Compound & Symmetry & System & Theory & Total energy per atom referenced to zero strain [meV/atom] & σ (uniaxial, tension positive) [GPa] \\
\hline
Mo2Ag3Co3 & Amm2 & -3% uniaxial strain along [010] & EAM (force field) & 5.837 & -4.251 \\